the reaction Cu(P(CH3)3)(acac)* → Cu(CH3C(O)CHC(CH2)O)(P(CH3)3)* + H* on Cu(111) (acac: acetylacetonate) was studied in harmonic transition-state theory on RPBE//rev-vdW-DF2, where its log10 of the reverse reaction rate per site in s⁻¹ at unit coverages and 300 °C equals 7.2 and its log10 of the reactive uptake coefficient per gas-surface collision at T = 300 °C equals -19.5.
gaseous MoO2FCl (name: chlorofluorodioxomolybdenum) was studied in G0W0@ωB97X-D3(BJ)//ωB97X-D3(BJ) (remark: not checked against measurements), where its binding energy of occupied level 7, counted from the highest, with levels of like energy grouped equals 14.6 eV, its binding energy of occupied level 8, counted from the highest, with levels of like energy grouped equals 15.5 eV, its binding energy of occupied level 9, counted from the highest, with levels of like energy grouped equals 15.9 eV, its binding energy of occupied level 10, counted from the highest, with levels of like energy grouped equals 16.6 eV, its binding energy of occupied level 11, counted from the highest, with levels of like energy grouped equals 17.3 eV and its binding energy of occupied level 12, counted from the highest, with levels of like energy grouped equals 25.5 eV.